β-Si3N4(0001) with 6.0 OH and 6.0 NH per nm², bis(ethylcyclopentadienyl)ruthenium adsorbed on a full inhibitor layer of (dimethylamino)trimethylsilane (bound by SiMe3(NMe2) + H* → SiC3H9* + C2H7N; 2.0 per nm²), less one molecule per cell,, 1.50 nm² cell, gas at 10 Pa by transition-state theory on optB88-vdW//r2SCAN+rVV10 (remark: not checked against measurements; the slab has a lower form; with estimated vibrations) → log10 of the equilibrium fractional coverage by the intact molecule, ignoring reactions (250 °C) -1.8
amorphous HfO2 surface bearing 6.7 OH groups per nm², bis(cyclopentadienyl)dimethylhafnium adsorbed on a full inhibitor layer of aniline (bound by aniline + OH* → C6H6N* + H2O; 4.2 per nm²), less one molecule per cell,, surface cell area 1.19 nm², p = 10 Pa by transition-state theory on ωB97M-V//r2SCAN+rVV10 (remark: not checked against measurements; one patch of a glass that a learned potential made; with estimated vibrations) → log10 of the equilibrium fractional coverage by the intact molecule, ignoring reactions (250 °C) -5.9
methylated amorphous SiO2 (a model of SiOCH), with 2.8 Si-CH3 and 1.4 OH per nm², bis(ethylcyclopentadienyl)ruthenium adsorbed on a full inhibitor layer of 1,3-dimethylimidazol-2-ylidene (bound by IMe + H* → C5H9N2*; 0.7 per nm²), 1.45 nm² cell, gas at 10 Pa by transition-state theory on HSE06-D3(BJ)//r2SCAN+rVV10 (remark: not checked against measurements; one patch of a glass that a learned potential made; the slab may have a lower form; with estimated vibrations) → log10 of the equilibrium fractional coverage by the intact molecule, ignoring reactions (250 °C) -5.7
bare Mo(110) surface, trimethylgallium adsorbed, surface cell area 1.12 nm², p = 10 Pa by transition-state theory on optB88-vdW//r2SCAN+rVV10 (remark: not checked against measurements; a lower, reacted state exists) → log10 of the equilibrium fractional coverage by the intact molecule, ignoring reactions (250 °C) -0.2
bare W(110) surface, tetrakis(tert-butoxo)hafnium adsorbed on a full inhibitor layer of 3-hexyne (bound by hexyne → C6H9* + ½ H2; 3.4 per nm²), surface cell area 1.48 nm², p = 10 Pa by transition-state theory on r2SCAN+rVV10 (remark: not checked against measurements; with estimated vibrations) → log10 of the equilibrium fractional coverage by the intact molecule, ignoring reactions (250 °C) -9.6
a-Al2O3 substrate with 7.2 OH per nm² after the Ru(DMBD)(CO)3 precursor has reacted to give surface-bound Ru(DMBD)(CO)2 and free CO, H2 adsorbed, surface cell area 1.11 nm², p = 10 Pa by transition-state theory on r2SCAN+rVV10 (remark: not checked against measurements; one patch of a glass that a learned potential made; the slab has a lower form) → log10 of the equilibrium fractional coverage by the intact molecule, ignoring reactions (250 °C) -7.2
bare Cu(111) surface, MoCl5 adsorbed on a full inhibitor layer of acetylacetone (enol) (bound by Hacac → C5H7O2* + ½ H2; 2.7 per nm²), surface cell area 1.48 nm², p = 10 Pa by transition-state theory on optB88-vdW//r2SCAN+rVV10 (remark: not checked against measurements; the inhibitors move aside, over an unknown barrier; with estimated vibrations) → log10 of the equilibrium fractional coverage by the intact molecule, ignoring reactions (400 °C) 0.0
hydroxylated m-ZrO2(-111) with 4.5 × 10¹⁴ bridging OH/cm², (dimethylamino)trimethylsilane adsorbed, surface cell area 1.33 nm², p = 10 Pa by transition-state theory on HSE06-D3(BJ)//r2SCAN+rVV10 (remark: not checked against measurements; includes a rearrangement of the surface) → log10 of the equilibrium fractional coverage by the intact molecule, ignoring reactions (250 °C) -3.3